Computed values

Task: estimate the revPBE result for GaYO3 (R-3c, #167) (remark: doubtful: it includes the strain energy of another functional's geometry).
Answer: formation enthalpy -2.47 eV atom⁻¹

Task: estimate the GGA-PBEsol result for Zr6NiZn (Pm-3, #200).
Answer: formation enthalpy -0.11 eV atom⁻¹

Q: What does PBE+U give for Rb3GdB2O6 (Pnnm)?
A: The formation enthalpy is -2.77 eV atom⁻¹.

Task: estimate the PET-MAD-S 1.6 (machine-learned potential) result for AuGaAl2Sb4 (Cm, #8).
Answer: formation enthalpy -0.11 eV atom⁻¹

Task: estimate the GGA-PBEsol result for A15 vanadium-gallium (Pm-3n, #223).
Answer: formation enthalpy -0.19 eV atom⁻¹

Task: estimate the PW91 result for TiNbGe2 (Cmmm, #65) (remark: doubtful: it includes the strain energy of another functional's geometry).
Answer: formation enthalpy -0.33 eV atom⁻¹

Q: What does optB88-vdW give for ZrNb2RuSi4 (Pm, #6)?
A: The formation enthalpy is -0.45 eV atom⁻¹.

Task: estimate the GGA-PBEsol result for BaSr2Zr3O9 (P-3m1).
Answer: formation enthalpy -3.35 eV atom⁻¹

Task: estimate the PET-MAD-S 1.6 (machine-learned potential) result for TaNb3C4 (Pmm2).
Answer: formation enthalpy -0.60 eV atom⁻¹

Q: What does PBE+U give for K3GdAs2S8 (C2/c)?
A: The formation enthalpy is -1.19 eV atom⁻¹.

Q: What does GGA-PBEsol give for Ag3Bi (P-6m2, #187)?
A: The formation enthalpy is 0.20 eV atom⁻¹.

Task: estimate the r2SCAN+D4 result for K4Br3Cl (Im-3m, #229).
Answer: formation enthalpy -2.10 eV atom⁻¹

Q: What does GGA-PBE give for ScTaS2Te2 (P3m1) (remark: doubtful: it includes the strain energy of another functional's geometry)?
A: The formation enthalpy is -0.90 eV atom⁻¹.

Task: estimate the GGA-PBE result for Ag2NiSn (Pmmn, #59) (remark: doubtful: it includes the strain energy of another functional's geometry).
Answer: formation enthalpy 0.07 eV atom⁻¹

Task: estimate the PET-MAD-S 1.6+D3(BJ) (machine-learned potential) result for Mo4S3Se5 (P3m1, #156) (P3m1 atomic arrangement with 30% mixed pairs).
Answer: formation enthalpy -0.86 eV atom⁻¹

Task: estimate the PBE+U result for Na3Li3NiO4 (P63mc).
Answer: formation enthalpy -1.61 eV atom⁻¹